Computed values

Crystal; Space group; Case; Functional; Remark; Result
La3Sc2InN6; P3m1, trigonal; neutral nitrogen vacancy (site 1 of 6), 36-atom cell; PBE; doubtful: the moment doesn't fit the electron count, so bands are partly filled on this k-mesh; "total spin magnetic moment of the cell 0.875 Bohr magnetons; maximum spin magnetic moment on a single atom 0.048 Bohr magnetons"
GeSb2Se4; -; neutral germanium vacancy in a sheet, 28-atom cell; rev-vdW-DF2; doubtful; "total spin magnetic moment of the cell 0.218 Bohr magnetons; maximum spin magnetic moment on a single atom 0.033 Bohr magnetons"
ordered W0.5Mo0.5S2; P-6m2, hexagonal; iron on the molybdenum site, 1 in 4; PBE; doubtful; total spin magnetic moment of the cell 2 Bohr magnetons
chalcopyrite MgSiN2; I-42d; neutral N vacancy, 32-atom cell; PBE+D3; -; "total spin magnetic moment of the cell 0.994 Bohr magnetons; maximum spin magnetic moment on a single atom 0.397 Bohr magnetons"